Relaxed structures from a DFT study of Ti substituting for Al at the coincidence interface of RhAl(110) with O-terminated α-quartz SiO2(0001)

They can include metastable forms and reference structures, such as a clean host or a free molecule. Learned potentials proposed many of the starting structures, and made any amorphous part.

A periodic cell (Al60O72Rh61Si30Ti), relaxed in r2SCAN with the first 38 atoms held:
224
Lattice="0 8.4245 0 -14.8926 0 0 0.5693 0.2004 23.4122" pbc="T T T"
Al -10.177 3.389 0.026
Al -4.3 7.672 0.021
Rh -2.67 1.131 0.125
Al -13.15 7.569 0.123
Rh -14.691 1.071 0.217
Rh -8.863 1.084 0.192
Rh -11.723 1.167 0.22
Rh -5.828 1.233 0.186
Rh -11.788 5.259 0.218
Rh -14.634 5.407 0.199
Rh -8.808 5.444 0.193
Rh -5.75 5.397 0.224
Rh -2.781 5.425 0.198
Si -7.641 7.001 20.704
Si -2.621 7.114 20.727
Si -10.2 2.523 20.787
Si -0.187 2.791 20.788
Si -5.125 2.963 20.756
Si -12.622 6.789 20.821
O -1.437 8.027 21.31
O -3.936 3.695 21.536
O -11.61 2.44 21.59
O -14.025 6.661 21.62
O -8.972 6.839 21.62
O -6.437 7.47 21.654
O -1.427 2.673 21.831
O -6.325 2.757 21.832
O -9.073 2.814 21.922
O -14.063 3.468 21.922
O -3.625 6.866 21.979
O -11.574 7.216 22.04
Al -0.347 7.653 22.608
Al -12.498 3.417 22.828
Al -9.851 7.687 22.899
Al -3.614 3.521 23.243
Al -6.742 3.625 23.315
Al -0.682 3.595 23.274
Al -6.664 7.776 23.361
Al -1.287 1.239 2.145
Al -7.278 1.261 2.136
Al -4.256 1.268 2.083
Rh -2.769 3.339 2.111
Rh -14.692 3.364 2.13
Al -7.255 5.484 2.128
Al -1.296 5.47 2.117
Al -10.228 1.25 2.176
Al -13.205 1.26 2.172
Rh -11.708 3.346 2.186
Rh -8.72 3.375 2.159
Rh -5.759 3.371 2.156
Al -13.2 5.45 2.195
Al -10.232 5.478 2.167
Al -4.262 5.468 2.153
Rh -14.704 7.541 2.192
Rh -11.684 7.566 2.185
Rh -8.732 7.582 2.186
Rh -5.758 7.597 2.16
Rh -2.79 7.596 2.165
Al -13.202 3.359 4.219
Al -10.226 3.37 4.225
Al -7.236 3.375 4.224
Al -4.269 3.364 4.193
Al -1.282 3.361 4.183
Rh -2.778 5.463 4.24
Al -13.2 7.573 4.213
Al -7.256 7.589 4.221
Al -4.26 7.589 4.208
Al -1.3 7.572 4.224
Rh -14.691 1.253 4.258
Rh -11.71 1.261 4.289
Rh -8.733 1.285 4.28
Rh -5.757 1.269 4.254
Rh -2.782 1.275 4.252
Rh -14.697 5.468 4.274
Rh -11.706 5.478 4.283
Rh -8.728 5.478 4.277
Rh -5.761 5.491 4.261
Al -10.206 7.581 4.253
Rh -14.688 3.364 6.312
Rh -11.706 3.376 6.338
Rh -8.735 3.386 6.344
Rh -5.764 3.382 6.332
Rh -2.785 3.371 6.297
Al -4.278 5.48 6.349
Rh -14.683 7.578 6.326
Rh -11.713 7.587 6.343
Rh -5.768 7.591 6.331
Rh -2.787 7.578 6.308
Al -13.199 1.258 6.383
Al -10.216 1.271 6.399
Al -7.241 1.27 6.388
Al -4.279 1.264 6.365
Al -1.292 1.254 6.359
Al -13.192 5.476 6.375
Al -10.216 5.48 6.391
Al -7.247 5.489 6.391
Al -1.295 5.474 6.367
Rh -8.725 7.596 6.352
Rh -14.683 1.242 8.442
Rh -2.781 1.235 8.393
Rh -11.705 1.276 8.442
Al -13.197 3.368 8.419
Al -7.258 3.379 8.44
Al -4.288 3.368 8.405
Al -1.29 3.355 8.375
Rh -14.678 5.476 8.42
Rh -8.726 5.505 8.447
Rh -2.795 5.478 8.381
Al -10.238 7.59 8.444
Al -4.322 7.581 8.435
Al -1.246 7.574 8.436
Rh -8.729 1.268 8.456
Rh -5.759 1.261 8.454
Al -10.219 3.38 8.484
Rh -11.709 5.468 8.45
Rh -5.76 5.498 8.463
Al -13.212 7.577 8.473
Al -7.226 7.606 8.518
Rh 0.145 3.388 10.341
Rh -11.769 3.28 10.407
Rh -8.714 3.339 10.397
Rh -5.735 3.309 10.405
Rh -2.824 3.433 10.353
Rh -11.745 7.539 10.393
Rh -8.784 7.539 10.405
Rh -2.756 7.474 10.359
Rh 0.183 7.439 10.502
Rh -5.706 7.6 10.549
Al -13.275 1.219 10.727
Al -4.103 1.219 10.707
Al -10.254 1.314 10.698
Rh -1.358 1.256 10.69
Al -7.266 5.565 10.662
Ti -1.349 5.342 10.785
Al -13.197 5.436 10.774
Al -10.183 5.461 10.767
Al -7.186 1.266 10.908
Al -4.288 5.517 10.878
O -9.839 0.314 12.127
O -12.62 4.479 12.194
O -7.102 4.646 12.192
O -13.393 1.46 12.45
O -10.358 5.665 12.509
O -7.572 1.448 12.633
O -4.089 1.419 12.555
Al -1.764 7.493 12.573
Al -3.986 3.253 12.656
O -4.603 5.083 12.688
O -1.434 5.642 12.719
O -5.469 7.608 12.798
O -0.198 7.969 13.091
Si -8.755 0.59 13.323
Si -11.466 4.817 13.309
Si -6.073 4.8 13.412
Si -4.512 0.18 13.534
Si -13.949 0.551 13.638
O -2.567 3.376 13.611
O -10.737 3.505 13.922
O -8.153 7.638 13.927
O -5.457 3.324 13.99
Si -1.634 4.6 13.981
O -2.998 7.822 13.992
O -12.725 8.112 14.266
O -0.229 4.021 14.511
O -12.2 5.549 14.55
O -9.531 1.294 14.561
O -6.784 5.508 14.667
O 0.273 1.417 14.827
O -4.936 0.932 14.91
O -2.311 5.523 15.129
Si -10.283 2.582 15.158
Si -7.717 6.76 15.19
Si -12.638 6.89 15.313
Si -5.355 2.416 15.39
Si -2.78 7.007 15.482
Si -0.166 2.771 15.55
O -11.605 2.209 16.017
O -6.8 2.411 16.043
O -9.067 6.335 15.986
O -14.088 6.722 16.018
O -1.62 2.567 16.22
O -9.256 3.299 16.197
O -4.213 6.974 16.156
O -4.227 3.065 16.34
O -6.786 7.539 16.261
O -1.635 7.704 16.366
O -11.552 7.193 16.46
O -14.001 3.147 16.695
Si -7.914 3.019 17.045
Si -10.086 6.971 17.079
Si -0.259 7.226 17.115
Si -5.45 7.347 17.139
Si -12.514 2.817 17.201
Si -2.846 2.925 17.194
O -7.399 4.415 17.649
O -9.595 8.42 17.586
O -11.919 4.196 17.778
O -5.155 0.323 17.881
O 0.29 8.499 17.945
O -2.545 4.305 17.979
O -0.543 5.999 18.119
O -5.559 6.147 18.202
O -2.985 1.736 18.269
O -8.105 1.989 18.268
O -12.587 1.734 18.396
O -10.175 6.016 18.389
Si -8.855 0.685 18.84
Si -6.46 4.971 18.841
Si -4.047 0.754 18.985
Si -11.098 4.849 18.999
Si -1.425 4.941 18.959
Si -13.608 0.687 19.06
O -5.541 3.785 19.419
O -0.458 3.775 19.544
O -3.3 7.837 19.456
O -7.823 8.07 19.496
O -10.191 3.739 19.719
O -12.711 7.947 19.717
O -9.9 1.145 19.995
O -7.354 5.554 20.04
O -12.137 5.432 20.111
O 0.431 1.425 20.219
O -4.715 1.477 20.245
O -2.106 5.674 20.208

A periodic cell (Al60O72Rh61Si30Ti), relaxed in r2SCAN with the first 38 atoms held:
224
Lattice="0 8.4245 0 -14.8926 0 0 0.5693 0.2004 23.4122" pbc="T T T"
Al -10.177 3.389 0.026
Al -4.3 7.672 0.021
Rh -2.67 1.131 0.125
Al -13.15 7.569 0.123
Rh -14.691 1.071 0.217
Rh -8.863 1.084 0.192
Rh -11.723 1.167 0.22
Rh -5.828 1.233 0.186
Rh -11.788 5.259 0.218
Rh -14.634 5.407 0.199
Rh -8.808 5.444 0.193
Rh -5.75 5.397 0.224
Rh -2.781 5.425 0.198
Si -7.641 7.001 20.704
Si -2.621 7.114 20.727
Si -10.2 2.523 20.787
Si -0.187 2.791 20.788
Si -5.125 2.963 20.756
Si -12.622 6.789 20.821
O -1.437 8.027 21.31
O -3.936 3.695 21.536
O -11.61 2.44 21.59
O -14.025 6.661 21.62
O -8.972 6.839 21.62
O -6.437 7.47 21.654
O -1.427 2.673 21.831
O -6.325 2.757 21.832
O -9.073 2.814 21.922
O -14.063 3.468 21.922
O -3.625 6.866 21.979
O -11.574 7.216 22.04
Al -0.347 7.653 22.608
Al -12.498 3.417 22.828
Al -9.851 7.687 22.899
Al -3.614 3.521 23.243
Al -6.742 3.625 23.315
Al -0.682 3.595 23.274
Al -6.664 7.776 23.361
Al -1.29 1.232 2.144
Al -7.28 1.255 2.137
Al -4.259 1.263 2.084
Rh -2.774 3.332 2.111
Rh -14.696 3.357 2.129
Al -7.256 5.477 2.129
Al -1.299 5.462 2.116
Al -10.23 1.243 2.175
Al -13.207 1.253 2.171
Rh -11.712 3.34 2.183
Rh -8.722 3.369 2.159
Rh -5.761 3.365 2.156
Al -13.203 5.441 2.193
Al -10.234 5.471 2.167
Al -4.266 5.46 2.152
Rh -14.709 7.533 2.187
Rh -11.686 7.559 2.183
Rh -8.734 7.576 2.183
Rh -5.76 7.591 2.159
Rh -2.794 7.589 2.164
Al -13.207 3.347 4.217
Al -1.289 3.349 4.183
Al -10.232 3.36 4.223
Al -7.239 3.366 4.226
Al -4.274 3.353 4.197
Rh -2.784 5.448 4.242
Al -13.205 7.562 4.207
Al -10.206 7.57 4.246
Al -7.262 7.578 4.217
Al -4.267 7.578 4.205
Al -1.305 7.559 4.22
Rh -14.697 1.24 4.253
Rh -11.713 1.251 4.285
Rh -8.738 1.276 4.279
Rh -5.762 1.26 4.254
Rh -2.788 1.263 4.252
Rh -14.703 5.455 4.271
Rh -11.712 5.466 4.28
Rh -8.732 5.467 4.276
Rh -5.763 5.48 4.264
Rh -14.698 3.342 6.306
Rh -11.715 3.362 6.338
Rh -8.742 3.374 6.343
Rh -5.766 3.368 6.338
Rh -2.791 3.351 6.309
Rh -14.691 7.56 6.316
Rh -11.715 7.571 6.33
Rh -8.732 7.583 6.349
Rh -5.778 7.579 6.327
Rh -2.797 7.559 6.304
Al -13.205 1.244 6.377
Al -1.297 1.237 6.357
Al -10.222 1.258 6.399
Al -7.25 1.258 6.386
Al -4.284 1.251 6.368
Al -13.205 5.455 6.377
Al -10.224 5.465 6.388
Al -7.252 5.475 6.39
Al -4.277 5.462 6.364
Al -1.303 5.453 6.364
Rh -2.785 1.217 8.4
Rh 0.205 1.216 8.434
Rh -11.715 1.262 8.437
Al -13.221 3.345 8.425
Al -1.291 3.327 8.375
Al -7.272 3.365 8.437
Al -4.289 3.352 8.432
Rh 0.2 5.443 8.413
Rh -8.736 5.491 8.444
Rh -2.801 5.455 8.4
Al -13.194 7.557 8.421
Al -10.249 7.575 8.44
Al -4.341 7.568 8.412
Al -1.277 7.56 8.381
Rh -5.767 1.249 8.454
Rh -8.736 1.252 8.455
Al -10.232 3.361 8.48
Rh -11.718 5.445 8.452
Rh -5.769 5.482 8.468
Al -7.236 7.592 8.518
Rh 0.119 3.349 10.347
Rh -2.787 7.461 10.328
Rh -11.79 3.255 10.405
Rh -8.734 3.327 10.394
Rh -5.77 3.291 10.41
Rh -2.803 3.391 10.355
Rh 0.148 7.433 10.395
Rh -11.778 7.532 10.379
Rh -8.798 7.524 10.404
Rh -5.707 7.587 10.543
Al -4.147 1.237 10.681
Rh -1.348 1.169 10.749
Al -10.273 1.292 10.694
Al -13.225 5.426 10.745
Al -7.28 5.555 10.657
Al -13.33 1.199 10.758
Al -10.208 5.445 10.752
Al -1.321 5.361 10.768
Al -4.28 5.468 10.835
Al -7.209 1.243 10.908
O -9.857 0.304 12.129
O -12.673 4.481 12.184
O -7.081 4.646 12.186
O -13.303 1.42 12.491
O -4.103 1.42 12.539
O -10.404 5.667 12.489
Ti -1.605 7.638 12.494
O -7.594 1.447 12.632
Al -3.977 3.258 12.642
O -1.374 5.647 12.618
O -4.578 5.095 12.662
O -5.497 7.608 12.787
Si -8.778 0.594 13.327
Si -11.508 4.82 13.292
Si -6.047 4.827 13.398
O -0.14 8.048 13.404
Si -4.552 0.192 13.525
O -2.519 3.395 13.541
Si -13.794 0.632 13.774
O -10.771 3.515 13.914
Si -1.608 4.641 13.905
O -8.174 7.648 13.943
O -5.43 3.35 13.982
O -3.049 7.88 13.992
O -12.599 8.159 14.383
O -0.215 4.092 14.503
O -12.23 5.56 14.537
O -9.559 1.31 14.556
O -6.765 5.529 14.653
O -4.994 0.944 14.893
O -14.429 1.558 14.922
O -2.321 5.564 15.03
Si -10.306 2.602 15.155
Si -7.709 6.767 15.193
Si -5.358 2.437 15.38
Si -12.61 6.877 15.365
Si -2.79 7.032 15.446
Si -0.12 2.886 15.586
O -11.63 2.248 16.02
O -6.8 2.457 16.035
O -9.046 6.321 16
O -14.079 6.742 16.029
O -1.582 2.601 16.208
O -9.267 3.311 16.188
O -4.207 6.965 16.155
O -4.202 3.054 16.317
O -6.779 7.546 16.263
O -1.637 7.706 16.342
O -11.539 7.099 16.538
O -13.991 3.31 16.749
Si -7.925 3.037 17.04
Si -10.049 6.949 17.111
Si -0.27 7.236 17.112
Si -5.442 7.348 17.138
Si -12.515 2.87 17.219
Si -2.826 2.926 17.179
O -9.584 8.42 17.578
O -7.412 4.428 17.656
O -11.853 4.217 17.791
O -5.143 0.326 17.875
O 0.271 8.507 17.948
O -2.544 4.305 17.972
O -0.555 6.007 18.113
O -2.965 1.729 18.246
O -5.557 6.148 18.202
O -8.106 1.994 18.254
O -12.617 1.758 18.386
O -10.103 6.025 18.444
Si -8.85 0.691 18.835
Si -6.46 4.974 18.843
Si -4.032 0.759 18.975
Si -11.055 4.866 19.025
Si -1.427 4.943 18.957
Si -13.616 0.692 19.058
O -5.544 3.785 19.417
O -0.461 3.778 19.544
O -3.293 7.841 19.453
O -7.822 8.076 19.499
O -10.163 3.749 19.74
O -12.717 7.949 19.713
O -9.904 1.151 19.982
O -7.35 5.555 20.045
O -12.121 5.438 20.114
O 0.428 1.423 20.224
O -4.701 1.485 20.234
O -2.111 5.673 20.207

A periodic cell (Al60O72Rh61Si30Ti), relaxed in r2SCAN with the first 38 atoms held:
224
Lattice="0 8.4245 0 -14.8926 0 0 0.5693 0.2004 23.4122" pbc="T T T"
Al -10.177 3.389 0.026
Al -4.3 7.672 0.021
Rh -2.67 1.131 0.125
Al -13.15 7.569 0.123
Rh -14.691 1.071 0.217
Rh -8.863 1.084 0.192
Rh -11.723 1.167 0.22
Rh -5.828 1.233 0.186
Rh -11.788 5.259 0.218
Rh -14.634 5.407 0.199
Rh -8.808 5.444 0.193
Rh -5.75 5.397 0.224
Rh -2.781 5.425 0.198
Si -7.641 7.001 20.704
Si -2.621 7.114 20.727
Si -10.2 2.523 20.787
Si -0.187 2.791 20.788
Si -5.125 2.963 20.756
Si -12.622 6.789 20.821
O -1.437 8.027 21.31
O -3.936 3.695 21.536
O -11.61 2.44 21.59
O -14.025 6.661 21.62
O -8.972 6.839 21.62
O -6.437 7.47 21.654
O -1.427 2.673 21.831
O -6.325 2.757 21.832
O -9.073 2.814 21.922
O -14.063 3.468 21.922
O -3.625 6.866 21.979
O -11.574 7.216 22.04
Al -0.347 7.653 22.608
Al -12.498 3.417 22.828
Al -9.851 7.687 22.899
Al -3.614 3.521 23.243
Al -6.742 3.625 23.315
Al -0.682 3.595 23.274
Al -6.664 7.776 23.361
Al -1.285 1.241 2.145
Al -7.277 1.261 2.137
Al -4.254 1.269 2.083
Rh -2.767 3.341 2.111
Rh -14.689 3.365 2.13
Al -7.253 5.484 2.13
Al -1.294 5.471 2.117
Al -13.203 1.262 2.172
Al -10.226 1.25 2.176
Rh -11.706 3.347 2.187
Rh -8.718 3.376 2.16
Rh -5.756 3.371 2.156
Al -13.198 5.449 2.196
Al -10.231 5.478 2.168
Al -4.261 5.468 2.153
Rh -14.701 7.542 2.192
Rh -11.683 7.567 2.186
Rh -8.729 7.581 2.184
Rh -5.755 7.597 2.16
Rh -2.788 7.596 2.163
Rh -2.779 1.276 4.249
Al -13.199 3.362 4.224
Al -10.225 3.371 4.227
Al -7.23 3.375 4.226
Al -4.265 3.365 4.195
Al -1.278 3.364 4.184
Rh -2.775 5.463 4.242
Al -13.198 7.575 4.216
Al -10.197 7.581 4.247
Al -7.251 7.588 4.219
Al -4.256 7.588 4.208
Al -1.3 7.572 4.22
Rh -14.688 1.257 4.258
Rh -11.705 1.263 4.289
Rh -8.73 1.285 4.281
Rh -5.754 1.269 4.254
Rh -14.694 5.468 4.274
Rh -11.704 5.479 4.287
Rh -8.724 5.477 4.278
Rh -5.755 5.49 4.264
Rh -14.688 3.371 6.321
Rh -11.701 3.379 6.348
Rh -8.728 3.386 6.343
Rh -5.754 3.382 6.337
Rh -2.78 3.368 6.298
Rh -14.69 7.58 6.316
Rh -11.702 7.586 6.34
Rh -8.716 7.596 6.349
Rh -5.761 7.59 6.332
Rh -2.786 7.579 6.308
Al -13.192 1.257 6.383
Al -10.209 1.271 6.399
Al -7.233 1.27 6.387
Al -4.277 1.265 6.362
Al -1.287 1.256 6.352
Al -13.198 5.482 6.391
Al -10.21 5.481 6.392
Al -7.236 5.488 6.392
Al -4.264 5.477 6.365
Al -1.293 5.477 6.369
Rh -2.774 1.226 8.385
Rh -14.674 1.261 8.436
Al -1.31 3.343 8.381
Al -13.207 3.376 8.433
Al -7.247 3.378 8.436
Al -4.271 3.368 8.427
Rh -8.716 5.504 8.445
Rh -2.787 5.477 8.39
Rh 0.201 5.474 8.446
Al -10.222 7.593 8.437
Al -4.32 7.576 8.438
Al -1.243 7.591 8.429
Rh -11.69 1.295 8.456
Rh -8.717 1.266 8.456
Rh -5.75 1.261 8.455
Al -10.185 3.378 8.482
Rh -11.691 5.453 8.472
Rh -5.752 5.494 8.471
Al -7.213 7.605 8.52
Ti -13.188 7.571 8.57
Rh 0.12 3.402 10.342
Rh -11.757 3.29 10.404
Rh -8.695 3.341 10.401
Rh -5.741 3.3 10.413
Rh -2.808 3.425 10.366
Rh -8.78 7.534 10.402
Rh -2.742 7.476 10.355
Rh -11.722 7.552 10.424
Rh 0.155 7.438 10.534
Rh -5.697 7.598 10.552
Al -13.295 1.246 10.739
Al -4.091 1.218 10.698
Al -10.232 1.335 10.701
Rh -1.359 1.258 10.68
Al -7.252 5.572 10.662
Al -13.21 5.445 10.793
Al -10.163 5.443 10.779
Al -1.344 5.383 10.845
Al -7.18 1.255 10.915
Al -4.256 5.509 10.878
O -9.838 0.313 12.121
O -12.627 4.475 12.194
O -7.088 4.647 12.188
O -4.092 1.411 12.549
O -13.426 1.502 12.46
O -10.368 5.669 12.514
O -7.573 1.445 12.639
Al -1.803 7.449 12.58
Al -3.999 3.246 12.653
O -4.589 5.083 12.687
O -1.445 5.635 12.717
O -5.479 7.601 12.803
O -0.242 8.012 13.034
Si -8.758 0.586 13.324
Si -11.473 4.813 13.31
Si -6.063 4.809 13.411
Si -4.52 0.176 13.533
Si -13.981 0.559 13.622
O -2.565 3.36 13.585
O -10.738 3.502 13.917
O -8.16 7.634 13.926
O -5.456 3.327 13.988
Si -1.64 4.589 13.965
O -3.014 7.809 13.998
O -12.764 8.09 14.223
O -0.238 4.004 14.504
O -9.541 1.289 14.559
O -12.209 5.539 14.553
O -6.781 5.511 14.666
O 0.253 1.394 14.84
O -4.942 0.934 14.907
O -2.325 5.504 15.121
Si -10.291 2.579 15.156
Si -7.719 6.758 15.19
Si -12.65 6.891 15.296
Si -5.361 2.418 15.388
Si -0.181 2.759 15.548
Si -2.791 6.987 15.484
O -11.619 2.21 16.007
O -6.809 2.414 16.034
O -9.069 6.332 15.984
O -14.091 6.724 16.017
O -1.636 2.563 16.216
O -9.267 3.293 16.198
O -4.222 6.961 16.161
O -4.239 3.066 16.343
O -6.791 7.54 16.262
O -11.551 7.217 16.426
O -1.644 7.686 16.363
O -14.015 3.137 16.693
Si -7.921 3.016 17.043
Si -10.097 6.974 17.067
Si -0.265 7.22 17.115
Si -5.458 7.345 17.142
Si -12.527 2.811 17.196
Si -2.856 2.925 17.195
O -9.601 8.418 17.585
O -7.406 4.411 17.651
O -11.935 4.188 17.78
O -5.158 0.32 17.882
O 0.275 8.493 17.949
O -2.551 4.304 17.98
O -0.542 5.99 18.116
O -5.569 6.146 18.206
O -2.991 1.736 18.27
O -8.106 1.983 18.265
O -12.593 1.723 18.386
O -10.199 6.016 18.373
Si -8.858 0.682 18.838
Si -6.467 4.967 18.843
Si -4.051 0.752 18.986
Si -11.109 4.844 18.996
Si -1.428 4.938 18.959
Si -13.615 0.682 19.058
O -5.544 3.784 19.419
O -0.462 3.772 19.542
O -3.302 7.836 19.456
O -7.826 8.066 19.493
O -10.195 3.738 19.715
O -12.714 7.943 19.713
O -9.901 1.145 19.994
O -7.359 5.551 20.043
O -12.14 5.43 20.113
O 0.432 1.425 20.219
O -4.717 1.476 20.247
O -2.106 5.675 20.207

A slab (Al60O72Rh61Si30Ti, net moment 0.1 μB), relaxed in r2SCAN with the first 38 atoms held:
224
Lattice="0 8.4245 0 -14.8926 0 0 0 0 36.87" pbc="T T F"
Si -5.125 2.963 15.341
Si -7.641 7.001 15.289
Si -2.621 7.114 15.312
Si -10.2 2.523 15.372
Si -0.187 2.791 15.373
Si -12.622 6.789 15.406
O -1.437 8.027 15.895
O -3.936 3.695 16.121
O -11.61 2.44 16.175
O -14.025 6.661 16.205
O -8.972 6.839 16.205
O -6.437 7.47 16.239
O -1.427 2.673 16.416
O -6.325 2.757 16.416
O -9.073 2.814 16.507
O -14.063 3.468 16.507
O -3.625 6.866 16.564
O -11.574 7.216 16.624
Al -0.347 7.653 17.193
Al -12.498 3.417 17.413
Al -9.851 7.687 17.483
Al -3.614 3.521 17.828
Al -6.742 3.625 17.899
Al -0.682 3.595 17.859
Al -6.664 7.776 17.946
Al -9.608 3.59 18.023
Al -3.731 7.873 18.018
Rh -2.101 1.332 18.122
Al -12.581 7.77 18.12
Rh -14.122 1.272 18.214
Rh -8.294 1.284 18.189
Rh -11.154 1.368 18.217
Rh -5.258 1.433 18.183
Rh -11.219 5.459 18.215
Rh -14.065 5.607 18.196
Rh -8.239 5.644 18.19
Rh -5.18 5.597 18.221
Rh -2.212 5.625 18.195
O -2.746 1.036 6.5
O -8.437 1.5 6.645
O -6.133 5.41 6.629
O -11.15 5.584 6.607
O -4.099 1.056 6.682
O -13.621 1.514 6.817
O -1.944 4.703 6.779
O -10.15 6.412 7.568
O -5.232 6.356 7.577
O -12.613 2.356 7.75
O -7.536 2.225 7.77
Si -8.526 0.998 8.181
Si -3.428 1.28 8.245
Si -11.073 5.222 8.181
Si -6.109 5.151 8.224
Si -2.044 4.265 8.332
Si -13.465 1.126 8.384
O -2.779 2.788 8.406
O -10.4 3.883 8.717
O -7.962 8.017 8.659
O -12.761 8.189 8.824
O -2.747 8.322 8.808
O -5.371 3.911 8.884
O -9.788 1.353 9.118
O -0.624 3.975 9.096
O -2.641 5.586 9.11
O -4.755 1.389 9.219
O -7.346 5.527 9.182
O -12.263 5.627 9.19
O -14.657 1.447 9.415
Si -10.3 2.716 9.816
Si -7.878 6.907 9.822
Si -2.874 7.042 9.808
Si -12.749 6.988 9.909
Si -5.293 2.707 9.957
Si -0.333 2.79 10.141
O -11.738 2.402 10.497
O -9.327 6.582 10.476
O -14.213 6.784 10.521
O -4.343 6.966 10.496
O -6.757 2.419 10.594
O -1.68 2.395 10.93
O -9.27 3.175 10.97
O -1.808 7.323 11.014
O -6.887 7.451 10.975
O -4.26 3.161 11.122
O -11.749 7.338 11.133
O -14.117 3.275 11.211
Si -5.421 7.315 11.645
Si -12.655 2.885 11.743
Si -7.828 2.985 11.665
Si -10.258 7.104 11.691
Si -0.36 7.16 11.691
Si -2.862 2.932 11.886
O -9.688 0.087 12.223
O -7.354 4.411 12.237
O -5.077 0.29 12.391
O -12.021 4.2 12.415
O -14.748 0.05 12.515
O -2.445 4.348 12.542
O -12.723 1.698 12.841
O -0.382 5.97 12.783
O -5.462 6.132 12.752
O -7.977 1.952 12.901
O -10.265 6.046 12.928
O -3.005 1.811 13.031
Si -8.833 0.705 13.441
Si -6.399 4.995 13.406
Si -13.698 0.652 13.59
Si -4.081 0.747 13.585
Si -11.128 4.848 13.582
Si -1.359 4.96 13.559
O -5.506 3.807 14.017
O -0.426 3.776 14.144
O -3.324 7.84 14.069
O -7.842 8.046 14.074
O -10.203 3.737 14.289
O -12.767 7.931 14.273
O -9.878 1.15 14.602
O -7.311 5.573 14.606
O -12.12 5.423 14.739
O -14.468 1.421 14.797
O -4.811 1.446 14.836
O -2.077 5.683 14.8
Al -0.718 1.443 20.142
Al -6.707 1.46 20.131
Al -3.685 1.47 20.079
Rh -2.199 3.541 20.117
Rh -14.125 3.568 20.135
Al -6.684 5.681 20.122
Al -3.691 5.667 20.148
Al -0.727 5.673 20.113
Al -12.636 1.463 20.166
Al -9.661 1.45 20.171
Rh -11.142 3.546 20.188
Rh -8.149 3.575 20.157
Rh -5.185 3.569 20.157
Al -12.632 5.651 20.19
Al -9.666 5.678 20.16
Rh -14.135 7.744 20.191
Rh -11.12 7.768 20.185
Rh -8.164 7.779 20.183
Rh -5.186 7.796 20.159
Rh -2.219 7.799 20.169
Al -12.638 3.564 22.23
Al -9.661 3.569 22.228
Al -6.661 3.573 22.226
Al -3.694 3.565 22.208
Al -0.712 3.566 22.198
Rh -2.207 5.665 22.246
Al -12.633 7.777 22.221
Al -9.64 7.782 22.246
Al -6.686 7.788 22.217
Al -3.687 7.79 22.211
Al -0.727 7.777 22.228
Rh -14.12 1.459 22.256
Rh -11.145 1.462 22.291
Rh -8.166 1.482 22.271
Rh -5.182 1.465 22.25
Rh -2.21 1.48 22.258
Rh -14.129 5.672 22.272
Rh -11.14 5.678 22.28
Rh -8.16 5.673 22.269
Rh -5.186 5.69 22.257
Al -0.712 1.469 24.34
Rh -14.122 3.578 24.341
Rh -8.167 3.579 24.348
Rh -5.186 3.576 24.336
Rh -2.205 3.574 24.34
Al -6.682 5.682 24.349
Al -3.695 5.675 24.345
Rh -14.119 7.787 24.336
Rh -8.163 7.797 24.347
Rh -5.193 7.791 24.342
Rh -2.211 7.788 24.329
Al -12.643 1.471 24.38
Al -9.655 1.474 24.372
Al -6.665 1.476 24.354
Al -3.695 1.475 24.358
Rh -11.143 3.58 24.359
Al -12.632 5.681 24.358
Al -9.649 5.683 24.366
Al -0.721 5.678 24.356
Rh -11.139 7.789 24.355
Rh -14.14 1.459 26.427
Rh -11.139 1.476 26.433
Rh -8.157 1.476 26.42
Rh -5.173 1.5 26.447
Rh -2.203 1.459 26.434
Rh -14.107 5.697 26.406
Rh -11.139 5.684 26.427
Rh -8.165 5.691 26.42
Rh -5.206 5.656 26.408
Rh -2.215 5.674 26.398
Al -3.729 7.79 26.441
Al -12.641 3.573 26.485
Al -9.649 3.582 26.493
Al -6.696 3.576 26.473
Al -3.692 3.574 26.492
Al -0.704 3.562 26.486
Al -12.613 7.799 26.47
Al -9.651 7.793 26.49
Al -6.679 7.796 26.471
Al -0.7 7.797 26.467
Rh -2.205 7.644 28.447
Rh -5.205 7.816 28.448
Rh -14.119 3.638 28.47
Rh -11.147 3.57 28.479
Rh -8.155 3.584 28.485
Rh -14.106 7.743 28.488
Rh -11.14 7.802 28.481
Rh -8.152 7.808 28.478
Ti -3.476 1.42 28.645
Al -12.73 1.481 28.629
Al -9.646 1.479 28.625
Rh -5.196 3.6 28.555
Rh -2.225 3.776 28.554
Al -12.607 5.682 28.644
Al -9.652 5.692 28.631
Al -0.625 5.678 28.629
Al -3.788 5.762 28.553
Al -6.648 1.481 28.668
Al -6.706 5.709 28.659
Rh -0.847 1.538 28.84
Al -0.762 8.174 30.327
Al -3.703 3.675 30.402
